First-principles data

Crystal; Space group; Case; Functional; Result
ZnCo2Nb; #225; -; N12; "DOS near EF (about ±0.2 eV) 0.740 states/eV per atom; ⟨vF⟩ 2.164 10⁵ m/s; spin polarization around the Fermi energy 49.15 %; largest single-site spin moment (m_max) 0.487 μ_B"
MoTa2N3; #155; [0001] axis strained uniaxially by +1%; vdW-DF3-opt1; "DOS near EF (about ±0.2 eV) 0.397 states/eV per atom; E_strain 2.142 meV atom⁻¹; stress along the uniaxial loading direction (positive for tension) 6.712 GPa"
ZrRuZn2; P4/mmm; -; HSE06; "DOS near EF (about ±0.2 eV) 0.461 states/eV per atom; ⟨vF⟩ 5.462 10⁵ m/s"
MoNbSSe3; #156; -; rev-vdW-DF2; DOS near EF (about ±0.2 eV) 0.474 states/eV per atom
YZn2AlSi; Imm2; -; HSEsol; DOS near EF (about ±0.2 eV) 0.249 states/eV per atom
ordered In0.25Al0.75; #12; -; PBEsol; "DOS near EF (about ±0.2 eV) 0.432 states/eV per atom; ⟨vF⟩ 12.29 10⁵ m/s; directionally averaged bare plasma frequency 11.35 eV; mean ρ0 × λ over crystal directions 5.883 10⁻¹⁶ Ω m²"
In2Zn2CoPdTi2; #115; -; PBEsol; DOS near EF (about ±0.2 eV) 0.355 states/eV per atom
HfNbGe2; Imm2; -; PBEsol; "DOS near EF (about ±0.2 eV) 0.898 states/eV per atom; ⟨vF⟩ 2.518 10⁵ m/s; directionally averaged bare plasma frequency 3.367 eV; mean ρ0 × λ over crystal directions 15.15 10⁻¹⁶ Ω m²"
Zn2Pt2Ba; #139; at 3 gigapascals; LDA; DOS near EF (about ±0.2 eV) 0.372 states/eV per atom
MnRh2Sb; Fm-3m; on the lattice of MnCo2Sb; TM; "DOS near EF (about ±0.2 eV) 0.858 states/eV per atom; ⟨vF⟩ 3.169 10⁵ m/s; spin polarization around the Fermi energy -45.39 %; largest single-site spin moment (m_max) 3.625 μ_B"
ordered In0.25Ga0.75Y; #123; -; MGGAC; DOS near EF (about ±0.2 eV) 0.371 states/eV per atom
Rh3RuMo2Si2; #107; -; v2-sregTM; DOS near EF (about ±0.2 eV) 0.479 states/eV per atom